Calculations on gaseous LiH with PBE0-D3(BJ) yield a Li-H distance (centre to ligand) of 1.600 Å, an intrinsic atomic orbital charge on the central Li of 0.62 e and a Bader charge on the central Li of 0.89 e.